First-principles data

Calculations on an O atom (bonded to 2 In, 1 Ga and 1 Zn; 2.49 Å from the defect) at interstitial H (charge +1; as a hydroxyl; nearest metals Ga at 2.5 Å, In at 2.6 Å, In at 2.8 Å, Zn at 2.8 Å and Ga at 2.8 Å) in amorphous InGaZnO4 with DFT (r2SCAN) (remark: such values missed their lab check; a learned potential made the glass; the sign means little, as η is near 1) yield a ¹⁷O NMR quadrupolar coupling parameter C_Q of 2.95 MHz and an asymmetry parameter of the nuclear quadrupole interaction of 0.91.